Computed values

180° domain wall on the (100) plane of Pca2_1 HfO₂, same tetragonal pattern in both domains, half-unit-cell polar-layer offset, -1.5% strain along a and 0% along b, both perpendicular to the polarization / r²SCAN+rVV10 (remark: not checked against measurements) / wall energy 527.3 mJ/m² / barrier for the whole wall to move one step (with oxygen staying in its cation tetrahedron) 10.6 mJ/m² / field that removes the barrier for the whole wall to move at 0 K (with oxygen staying in its cation tetrahedron) 1.2 MV/cm / change in polarization across the wall (with oxygen staying in its cation tetrahedron) 112.6 μC/cm² / expansion across the wall 9 pm
180° domain wall on the (010) plane of Pca2_1 ZrO₂, biaxially strained by -2% across the polar direction, tetragonal pattern kept, polar layers in register / r²SCAN+rVV10 (remark: not checked against measurements) / wall energy 330.5 mJ/m² / barrier for the whole wall to move one step (with oxygen staying in its cation tetrahedron) 32.0 mJ/m² / field that removes the barrier for the whole wall to move at 0 K (with oxygen staying in its cation tetrahedron) 2.2 MV/cm / change in polarization across the wall (with oxygen staying in its cation tetrahedron) 121.3 μC/cm² / expansion across the wall 10 pm